Calculated properties

## α-Al2O3, Hf–Hf complex (Hf_Al–Hf_Al), charge -2, atom: O with 2 Al at 1.72 to 1.84 Å and 2 Hf at 2.02 Å, 2.0 Å from the defect
PBEsol ΔSCF on r2SCAN geometries results
remark: such values missed their lab check
core-level O 1s binding-energy shift (relative to the perfect crystal): -1.42 eV

## monoclinic HfO2(001) film with Ti3AlC(001) top and bottom electrodes, added N atom (bonded to 1 Al at 1.93 Å, 2 Hf at 2.05 to 2.06 Å and 1 Ti at 2.23 Å; 1.7 Å into the monoclinic HfO2(001) from the electrode's outer plane) at N on O's site (1.7 Å into the monoclinic HfO2(001) from the electrode's outer plane) in a stack
r2SCAN ΔSCF results
remark: atoms' shifts narrowly missed their lab check; one small model of the interface; atoms move off their sites; the stack's own moments are left out; the oxide's binding energies are probably too high
core-level N 1s binding energy (from the Fermi level, calibrated to one measured line): 396.59 eV

## RhSi (#62), Cd diffusion by exchange with a vacancy, on Si's site, paired with a vacancy of Si, axes b < a < c
PBEsol on r2SCAN geometries results
remark: not checked against measurements; activation energies built on it missed their lab check
migration barrier (along [010]): 1.13 eV
upper bound on the migration barrier (in all three dimensions): 2.39 eV
top of the highest hop in which the guest moves (above the lowest guest-vacancy pair): 0.48 eV

## amorphous Ga-Zn-O with Ga:Zn = 1:2, Zn atom (bonded to 4 O at 1.86 to 2.12 Å), defect-free, quenched sample 6
r2SCAN with semicore states results
remark: such values missed their lab check; a learned potential made the glass
quadrupole coupling C_Q of ⁶⁷Zn: -36.3 MHz

## zincblende Ge0.5Si0.5, Ca dopant on a Ge site
DD-RSH-CAM results
remark: not converged with the cell's size; a charge may not be stable
transition level above valence band (+1/0): 0.12 eV
transition level below conduction band (+1/0): 0.89 eV

## tetragonal polymorph of HfO2 (P42/nmc) with 6.25% of its cation sites taken by La and 6.25% by P, stress-free, one quasi-random Hf28La2P2O64 cell
r2SCAN+rVV10 results
remark: not checked against measurements; the tetragonal cell is distorted, and is tetragonal only on average
shortest edge of the pseudocubic cell: 5.087 Å
middle edge of the pseudocubic cell: 5.108 Å
longest edge of the pseudocubic cell: 5.196 Å

## monoclinic HfO2, Os dopant on a Hf site, charge -1, spin 1/2, about C1 symmetry, nucleus: O with 1 Os at 2.01 Å and 2 Hf at 2.01 to 2.12 Å, 2.01 Å from the atom with the most spin
r2SCAN on HSE06 geometries results
quadrupole coupling eQVzz/h of ¹⁷O: -3.34 MHz
net spin on the atom (in its Voronoi cell): 0.043 electrons

## Cl/Mo(110) at a coverage of 7.2 atoms/nm², recoil ejection of MoCl from the surface, kick along the outward normal to the group MoCl as a whole with ligands that it shared with its neighbours, which has 10 Mo-Mo, 1 Mo-Cl and 2 Cl-Mo bonds to the surface and whose Mo lies 1.90 Å below the highest atom, 0.84 nm² cell at 0 K, one trajectory after a recoil of 10.42 eV
r2SCAN molecular dynamics results
force pulling the MoCl back (at 148.44 fs): 1.35 eV/Å
force pulling the MoCl back (at 197.56 fs): 0.63 eV/Å
force pulling the MoCl back (at 255.61 fs): 0.32 eV/Å